First-principles data

monoclinic Cr4La4O11 (Pm), (12-1) surface; r2SCAN+U (remark: may be polar); surface energy: 1.37 J/m²
monoclinic GaYO2 (P21/m); r2SCAN; volume: 14.4 Å³ per atom